PBEsol predicts that In2P3 in C2/m (constrained to the Au2P3 lattice) has an average nearest-neighbour interatomic distance of 2.306 Å and an average distance from the In site to its 2 nearest neighbors of 2.547 Å.